Computed values

Compound  Symmetry  System  Functional  Remark  Result
H3PO4-promoted Si–O hydrolysis in water of Si(OSiH3)(CH3)2-OSiH3 (a cluster model of low-k organosilicate glass)  -  3 further explicit waters, etchant at 1 mol/L, direct path with no adduct  ωB97M-V/SMD//B3LYP-D4  this method missed its lab check  relative Gibbs energy of the pre-reactive complex (25 °C, separated reactants as zero) 27.4 kJ/mol; activation free energy with respect to the isolated reactants at 25 °C (Si–O scission with new Si–O bond formation and 4 H transfers) 102.8 kJ/mol; relative free energy of the product complex (PC) at 25 °C, with the sum of the isolated reactants set to zero 38.2 kJ/mol
co-substituted layered hexagonal Al0.75Sc0.25N (no buckling allowed) with Hf at a cation fraction of 8.33% and C at an anion fraction of 8.33%  -  stress-free, one quasi-random Al32Sc12Hf4C4N44 cell  DFT-PBEsol  not checked against measurements  unit-cell edge length a 3.442 Å; lattice parameter c 4.330 Å
gas-phase reaction WO → W + O  -  -  ωB97M(2)//PBE0-D3(BJ)  not checked against measurements; spin-orbit coupling is treated only roughly; a ground state's spin is unsure  bond strength as the dissociation enthalpy at T = 298 K 725.5 kJ/mol
monoclinic HfO2  P21/c  Mg on Hf's site, charge -2  DFT-r2SCAN  -  mean QTAIM charge q(Hf) of 4 atoms 3.4 Å from the centre of the defect 2.64 e; Bader effective charge of an individual Hf atom at a distance of 3.5 Å from the defect center 2.65 e; Bader effective charge of an individual Hf atom at a distance of 3.6 Å from the defect center 2.64 e; Bader effective charge of an individual O atom at a distance of 3.6 Å from the defect center -1.30 e
unpassivated, adsorbate-free p(2x2) Ge(100) with asymmetric surface dimers  -  reaction SiH4 → SiH3* + H*, 1.28 nm² cell  optB88-vdW//r2SCAN+rVV10  not checked against measurements  ΔE_rxn (separated reactants → adsorbed products) -1.18 eV
amorphous Ga-Zn-O with Ga:Zn = 1:1  -  O atom (bonded to 3 Ga; 2.85 Å from the defect) at interstitial H (charge +1; as a hydroxyl; nearest metals Ga at 2.4 Å, Ga at 2.6 Å, Zn at 2.6 Å, Zn at 2.6 Å and Zn at 2.6 Å)  HSE06 on r2SCAN geometries  such values missed their lab check; a learned potential made the glass; includes a lasting rearrangement of the glass  ¹⁷O quadrupolar coupling constant C_Q 5.78 MHz
La atom inserted into amorphous Al2SiO5  -  charge +1, Fermi level at mid-gap, mean over cells' lowest sites  PBEsol on r2SCAN geometries  not checked against measurements; a learned potential made the glass  heat of solution relative to bulk La -2.13 eV; solution energy relative to an isolated La atom -6.87 eV
Si-covered Ni(111) surface (atomic Si adlayer)  -  0.85 nm² cell  RPBE//rev-vdW-DF2  not checked against measurements; at best metastable in rev-vdW-DF2  adsorbate formation energy averaged over the layer, 15.3 nm⁻², with chemical potentials set by SiH4(g) and H2(g) -0.48 eV; adsorbate formation energy averaged over the layer, 16.5 nm⁻², with chemical potentials set by SiH4(g) and H2(g) -0.41 eV